Q: What does DFT (r2SCAN) give for RuCuTi2 in Fm-3m?
A: The near-Fermi-level density of states (DOS, window half-width ≈ 0.2 eV) is 0.735 states/eV per atom, the avg. Fermi velocity vF is 3.203 10⁵ m/s, the Hill shear modulus is 48.27 GPa, the Hill Young's modulus EH is 133.2 GPa, the C11 is 214.4 GPa and the C12 is 170.2 GPa.

Task: estimate the DFT (PBEsol) result for Y2Pt2Au in Immm.
Answer: speed of sound (shear waves, polycrystal) 1.702 km/s and θD from elastic constants 208.1 K

Task: estimate the DFT (PBEsol) result for Sr2Co6AlGa3 in P-6m2.
Answer: V/N 15.2 Å^3/atom

Q: What does PBE0 give for stannite Cu2CdGeS4?
A: The theoretical direct gap Eg,dir is 2.252 eV.
In the lab, Cu2CdGeS4 (orthorhombic, Pmn21) shows a band gap of 2.05 eV.